PBEsol on HSE06 geometries run on monoclinic HfO2 [P21/c], Pb on Hf's site, charge +1, spin 1/2, about C1 symmetry finished: total hafnium spin population = -0.05 electrons, total oxygen spin population = 1.05 electrons, total lead spin population = 0.00 electrons